orthorhombic IrGa2O6 (Pnnm, #58)
functional: r²SCAN+D3(BJ)
density of states within about 0.4 eV of the Fermi level: 0.441 states/eV per atom

tetragonal NbWMo2 (P4/mmm, #123), neutral W monovacancy (V_W), 32-atom cell
functional: PBEsol
density of states within about 0.4 eV of the Fermi level: 0.670 states/eV per atom

tetragonal Mo3Cr (P4/mmm, #123), Nb substituting for Mo (Nb_Mo) (14-fold site), 1 in 24
functional: r2SCAN
density of states within about 0.4 eV of the Fermi level: 0.622 states/eV per atom

Ge5Si3C6 (Cm)
functional: HSE03
density of states within about 0.4 eV of the Fermi level: 0.096 states/eV per atom

Mg2ZrPt3 (P4/mmm)
functional: PBEsol
density of states within about 0.4 eV of the Fermi level: 0.499 states/eV per atom

cubic ZrMoZn4 (F-43m, #216)
functional: AM05
density of states within about 0.4 eV of the Fermi level: 0.664 states/eV per atom

tetragonal Co5Cu2Al7 (P4/mmm, #123), Zn substituting for Al (Zn_Al) (site 1 of 4), 7.14% Zn
functional: AM05
density of states within about 0.4 eV of the Fermi level: 0.421 states/eV per atom

tetragonal BaInAuGe2 (I4mm, #107), Ga substituting for Ge (Ga_Ge), 1 in 10
functional: HSE12s
density of states within about 0.4 eV of the Fermi level: 0.331 states/eV per atom